Calculated properties

Calculations on monoclinic KNbCl$_{6}$ (Cc) with r²SCAN+rVV10 yield a formation energy of -1.8 eV per atom.
Calculations on monoclinic CuRuO$_{3}$ (C2) with r²SCAN linear response yield a magnon bandwidth by linear response of 189 meV, a Curie-Weiss temperature by linear response of -121 K and a magnon speed by linear response of 47.7 km/s.